Computed values

Within RPBE, a missing silicon atom on the C11b MoSi2(103) surface terminated by both molybdenum and silicon (bulk-truncated surface) (remark: the same calculation in r2SCAN missed its lab check on pure metals' adatoms; this ideal face wouldn't be stable in equilibrium; may not be converged with the cell's size) is found to have a diffusion activation energy Q = E_f + E_m along [010], stoichiometric crystal at 300 °C of 2.16 eV and an E_a of diffusion ⊥ [010], formation energy included, stoichiometric crystal at 300 °C of 2.96 eV.